Formula	Case	Theory	Remark	Energy of the transition state less that on the clean surface, both relative to the gas [eV]
cleavage of CH3CH(CH3)OH* into CH3C(CH3)OH* and H* on the (0001) face of ruthenium predosed with 1.9 chd per square nanometre	1.59 nm² cell, chd: 1,3-cyclohexadiene	RPBE//rev-vdW-DF2	the clean surface's cell may differ in width	0.33
conversion of adsorbed CH3OH to adsorbed CH3O plus adsorbed hydrogen on Rh(211) covered beforehand by 1.7 hfac per nm²	1.78 nm² cell, hfac: hexafluoroacetylacetonate	rev-vdW-DF2	this method missed its lab check on clean surfaces' barriers; the layer has a lower arrangement that the search missed; the search may have missed a lower arrangement of the layer; the clean surface's cell may differ in width	0.12
reaction Ir(MeCp)(cod)* → Ir(MeCp)* + cod* on Ir(111) precovered with 7.4 O per nm²	1.61 nm² cell, cod: 1,5-cyclooctadiene	optB88-vdW//rev-vdW-DF2	the same calculation in rev-vdW-DF2 missed its lab check on clean surfaces' barriers; DFT didn't follow the whole path; it binds differently on the clean surface; the clean surface's value is doubtful	-0.07
the reaction CH3CH(CH3)OH* → CH3CH(CH3)O* + H* on Mo(110) precovered with 1.7 PhEt per nm²	1.75 nm² cell, PhEt: ethylbenzene	optB88-vdW//rev-vdW-DF2	the same calculation in rev-vdW-DF2 missed its lab check on clean surfaces' barriers; the search may have missed a lower arrangement of the layer; the clean surface's cell may differ in width	0.13